First-principles data

r2SCAN+U gives MgNiZrO4 [P2/c] a calculated bandgap of 3.8 eV.
r2SCAN+rVV10 gives Co2Te3 [No. 148] a cell volume per atom of 21 A^3/atom.
r2SCAN meta-GGA gives the CoB(01-15) surface [No. 166] (non-spin-polarized) an E_surf of 2.2 J m-2.
r2SCAN meta-GGA predicts that Li3FeN2 [No. 122] has a density ρ of 3.22 g/cm³, an energy relative to competing phases of 26 meV/atom and a cohesive energy of 3.70 eV atom⁻¹.
r2SCAN meta-GGA gives the Mn2Ir3Al2(001) surface [No. 139] an E_surf of 1.4 J m-2.
r2SCAN+rVV10 predicts that cuprite-type Au2O (non-spin-polarized) has a ΔE_f of 0.1 eV atom⁻¹.
r2SCAN+U gives Li2Fe3O5 [No. 63] a density ρ of 4.66 g/cm³ and an energy relative to competing phases of 26 meV/atom.
r2SCAN+U predicts that AgTiO2 [No. 36] has a cell volume per atom of 13 A^3/atom.
r2SCAN+rVV10 predicts that HgBeSe2 [No. 15] has a cell volume per atom of 23 A^3/atom.
r2SCAN+rVV10 predicts that CuTaF8 [No. 18] has a density ρ of 5.59 g/cm³, an energy relative to competing phases of 21 meV/atom and a cohesive energy of 4.71 eV atom⁻¹.
r2SCAN meta-GGA predicts that InSi6 [No. 65] has a calculated bandgap of 0.0 eV.
r2SCAN meta-GGA predicts that Zn2Fe3N3 [P63/mmc] has a calculated bandgap of 0.0 eV.
r2SCAN+U gives MgMo2O4 [No. 227] a maximum on-site magnetic moment of 1.75 Bohr magnetons, a magnetic polarization J of 0.00 T and an energy by which FM order is favored over the best competing order of -217.4 meV per magnetic atom.
r2SCAN meta-GGA predicts that the CsBI4(001) surface [No. 62] has an E_surf of 0.0 J m-2.
r2SCAN meta-GGA predicts that La3CuO5 [No. 1] has a density ρ of 5.82 g/cm³, an energy relative to competing phases of 82 meV/atom and a cohesive energy of 6.41 eV atom⁻¹.
r2SCAN+rVV10 predicts that MoTcBr7 [No. 1] has a cell volume per atom of 31 A^3/atom.
r2SCAN+rVV10 predicts that TaNF2 [No. 74] has a magnetic moment per atom of 0.0 μB/atom.
r2SCAN+U predicts that Fe21Al9O40 [No. 5] has a ΔE_f of -2.2 eV atom⁻¹.
r2SCAN meta-GGA predicts that CoNi2Ge2 [No. 11] has a cell volume per atom of 13 A^3/atom.
PBEsol+DMFT at 600 K with a fixed double counting, paramagnetic predicts that Ti2MoTe4 [No. 12] (double counting: fixed, bands: pbesol, kelvin: 600) has a band gap of the paramagnetic state from DMFT of 0.0 eV, a largest long-lived local moment along one axis in paramagnetic DMFT of 1.35 Bohr magnetons and a max. local √⟨m_z²⟩ (DMFT) of 2.14 Bohr magnetons.
r2SCAN meta-GGA gives the YZnON(01-12) surface [No. 156] an E_surf of 1.1 J m-2.
r2SCAN meta-GGA gives W3Mo4Mn [No. 229] a density ρ of 13.29 g/cm³, an energy relative to competing phases of 51 meV/atom, a cohesive energy of 6.16 eV atom⁻¹ and a total density of states (TDOS) at E_F of 0.51 per eV per atom.
G0W0 with the Bethe-Salpeter equation (from r2SCAN) predicts that Nb2O5 [No. 5] (remark: estimated for the indirect exciton, with the direct one at 3.29 eV) has a calculated optical band gap (G0W0-BSE) of 2.73 eV. Experiment gives Nb2O5 (amorphous) a band gap of 3.4 eV.
r2SCAN+rVV10 predicts that Hf2CO2 [No. 2] has a magnetic moment per atom of 0.0 μB/atom.
r2SCAN meta-GGA predicts that Mn2Pt [No. 63] has a maximum on-site magnetic moment of 3.93 Bohr magnetons, a magnetic polarization J of 0.00 T, an abs(P(E_F)) of 0.00 % and an energy by which FM order is favored over the best competing order of -264 meV per magnetic atom.
r2SCAN meta-GGA predicts that CrNi2Ga2 [No. 129] has a density ρ of 8.43 g/cm³, an energy relative to competing phases of 44 meV/atom, a cohesive energy of 3.97 eV atom⁻¹ and a total density of states (TDOS) at E_F of 0.40 per eV per atom.
r2SCAN meta-GGA predicts that NbMoN2 [P-6m2] has a ΔE_f of -0.8 eV atom⁻¹.
r2SCAN+rVV10 predicts that SrCuAsF7 [No. 14] has a magnetic moment per atom of 0.0 μB/atom.
r2SCAN+U gives CuO [R-3c] a magnetic moment per atom of 0.0 μB/atom.
r2SCAN meta-GGA predicts that ordered FeGa0.5Al0.5 [No. 47] has a magnetisation μ_0M computed with the r²SCAN functional of 0.00 T.
HSE06 hybrid DFT gives Ba5Mn2Cu2Al2As6Te2 [No. 119] a calculated min. direct gap of 0.60 eV.
r2SCAN+rVV10 predicts that LaCuSb2O5 [No. 4] (non-spin-polarized) has a cell volume per atom of 15 A^3/atom.